Calculated properties

Compound; Symmetry; Case; Functional; Remark; Result
InPS3Se; No. 1; ε_[001] = +1.5%, uniaxial; GW (G0W0 from HSE06); -; computed direct band gap 3.953 eV
Fe2NiGa; No. 216; -; PBEsol; without LO-TO splitting; highest-frequency Γ mode without LO–TO splitting 270 cm^-1